Computed values

According to r2SCAN, Bi1 Mg1 N4 Sb1 Zn1 (Pc) (+1% biaxial strain parallel to (001)) has a distance from Sb to its farthest first-shell neighbor of 2.024 Å and an out-of-plane strain ε⊥ for the (001) orientation of -1.538 %.